Calculated properties

Within RPBE, adsorbed CH3 on clean TiN(100) (non-dissociative adsorption, θ = 0.86 nm⁻²) is found to have a shortest bond from adsorbate C to surface Ti of 2.21 Å. InMe3 adsorbed on bare C54-TiSi2(001) (non-dissociative adsorption, θ = 0.64 nm⁻²) was studied in optB88-vdW (remark: the thin slab distorts; the surface is metastable, as it has a lower form; at best metastable, as a reacted form is lower in r2SCAN+rVV10), where its shortest bond from adsorbate C to surface Ti equals 2.30 Å. a CCC adsorbate on γ-phase TiAl(110) with Al termination was studied in rev-vdW-DF2, where its shortest bond from adsorbate C to surface Ti equals 2.10 Å, its shortest bond from adsorbate C to surface Al equals 2.10 Å and its C-C bond length within the adsorbate equals 1.40 Å.